First-principles data

monoclinic SrCa₃V₄O₁₂ [Pm] was studied in r2SCAN+U, where its hydrostatic pressure coefficient of the energy gap equals -14.5 meV/GPa, its theoretical slope of E_g versus the natural logarithm of volume equals 2.64 eV, its logarithmic volume derivative of the magnetic moment equals 0.68 and its B equals 181 GPa.